Simulation summary

Crystal, Space group, Case, Functional, Result
TaScP2, "P-3m1, no. 164", +3% biaxial strain in the (0001) plane, PET-MAD-S 1.6 (machine-learned potential), V/N 18.1 Å³ per atom
RuZrSi, "P-62m, no. 189", +4.5% shear strain between [1-100] and [11-20], PBE, D(E) averaged from about 0.2 eV below to about 0.2 eV above E_F 0.448 states/eV per atom